Relaxed structures from a DFT study of Ti(N(CH3)2)4 adsorbed on Si-terminated C54-TiSi2(111) precovered with 8.8 Cl per nm²

They can include metastable forms and reference structures, such as a clean host or a free molecule. Learned potentials proposed many of the starting structures, and made any amorphous part.

A slab (C8Cl16H24N4Si64Ti33), relaxed in rev-vdW-DF2 with the first 40 atoms held:
149
Lattice="13.9682 0 0 -5.9337 13.0041 0 0 0 30" pbc="T T F"
Si 10.981 0.555 6
Si 1.509 2.181 6
Si 6.006 3.806 6
Si 10.502 5.432 6
Si 1.03 7.057 6
Si 5.526 8.683 6
Si -3.946 10.308 6
Si 0.551 11.934 6
Si 8.08 1.548 6.934
Si -1.392 3.174 6.934
Si 3.104 4.799 6.934
Si 7.601 6.425 6.934
Si -1.871 8.05 6.934
Si 2.625 9.676 6.934
Si 7.122 11.301 6.934
Si -2.35 12.927 6.934
Ti 13.449 0.798 7.256
Ti 3.977 2.423 7.256
Ti 8.473 4.049 7.256
Ti -0.999 5.674 7.256
Ti 3.498 7.3 7.256
Ti 7.994 8.925 7.256
Ti -1.478 10.551 7.256
Ti 3.019 12.176 7.256
Ti 6.051 0.165 8.19
Ti 10.548 1.791 8.19
Ti 1.076 3.416 8.19
Ti 5.572 5.042 8.19
Ti 10.068 6.667 8.19
Ti 0.597 8.293 8.19
Ti 5.093 9.918 8.19
Ti -4.379 11.544 8.19
Si 1.948 1.04 8.512
Si 6.445 2.666 8.512
Si 10.941 4.291 8.512
Si 1.469 5.917 8.512
Si 5.965 7.542 8.512
Si -3.506 9.168 8.512
Si 0.99 10.793 8.512
Si 5.486 12.419 8.512
Si 8.502 0.45 9.428
Si -0.928 2.091 9.443
Si 8.015 5.363 9.406
Si -1.474 6.986 9.426
Si 3.033 8.588 9.436
Si -1.907 11.799 9.413
Si 3.525 3.706 9.483
Si 7.511 10.214 9.451
Si 4.311 1.329 9.664
Si 8.772 2.966 9.655
Si -0.663 4.599 9.683
Si 3.865 6.182 9.706
Si 8.343 7.852 9.696
Si -1.079 9.421 9.748
Si 3.387 11.07 9.736
Si 7.892 12.666 9.688
Si 11.048 0.662 10.474
Si 10.472 5.545 10.545
Si 0.91 7.153 10.567
Si -3.963 10.393 10.578
Si 0.511 11.958 10.6
Si 1.429 2.236 10.669
Si 5.428 8.779 10.688
Si 6.003 3.852 10.9
Ti -3.6 12.895 10.904
Ti 6.838 1.405 11.05
Ti 11.259 3.138 10.999
Ti 6.388 6.421 11.079
Ti 1.884 4.777 11.25
Ti -3.107 8.021 11.19
Ti 1.392 9.611 11.19
Ti 5.92 11.291 11.156
Si 4.675 0.062 11.922
Ti 13.36 0.855 11.894
Ti 3.86 2.472 11.949
Ti 8.475 4.12 11.909
Ti 3.279 7.325 11.902
Si 9.344 1.738 12.026
Ti -1.148 5.679 11.96
Si 8.826 6.62 12.013
Ti 7.905 9.069 11.953
Ti -1.613 10.564 11.951
Si -0.338 3.3 12.117
Si 8.611 11.614 12.15
Ti 2.865 12.182 12.054
Si 3.818 9.83 12.224
Si 4.439 5.097 12.286
Si -0.667 8.211 12.312
Si 11.063 0.319 12.88
Si 10.518 5.455 13.128
Si 1.05 6.68 13.082
Si -3.776 10.052 13.206
Si 0.391 11.057 13.346
Cl 2.169 3.436 13.404
Cl 7.119 0.28 13.464
Cl 6.612 10.585 13.546
Cl 6.676 7.614 13.561
Cl 8.557 2.931 13.996
Cl -0.909 4.371 14.133
Cl 5.137 2.436 14.201
Si 4.964 9.058 14.187
Si 13.23 1.477 14.299
Cl 3.756 7.29 14.463
Cl 4.004 12.164 14.513
Si 4.847 4.535 14.641
H 1.063 8.801 14.765
H -1.666 12.913 14.851
H -4.213 12.177 15.032
N -3.906 10.063 15.078
Cl 1.07 6.345 15.225
H -2.089 7.676 15.229
H 9.71 7.959 15.247
H 2.423 9.858 15.246
N 0.527 10.815 15.184
Cl 10.218 5.413 15.257
H 8.28 11.223 15.292
C 1.362 9.616 15.428
H 8.288 8.988 15.54
Ti -1.705 10.404 15.483
C -4.615 11.287 15.528
Cl 11.607 1.842 15.588
Cl 6.625 5.091 15.568
C 9.377 8.903 15.69
Cl 0.756 1.642 15.792
C 4.001 0.087 15.914
H 3.034 0.615 15.917
H 2.084 11.994 16.045
H 0.516 12.819 15.96
C 0.997 11.856 16.134
Cl 5.326 9.393 16.238
H 4.757 0.768 16.342
Cl 3.583 4.381 16.293
C -1.806 7.691 16.296
H -0.963 6.993 16.406
H 1.254 9.275 16.467
H -4.516 11.401 16.617
N -1.991 11.841 16.644
N -1.435 9.03 16.723
H 9.569 8.879 16.776
H -2.659 7.315 16.882
H 0.773 11.522 17.159
C -2.347 12.016 18.036
H -0.03 8.33 18.127
C -0.876 9.039 18.062
H -3.241 12.66 18.124
H -0.516 10.036 18.342
H -2.564 11.053 18.514
H -1.531 12.516 18.593
H -1.631 8.714 18.803
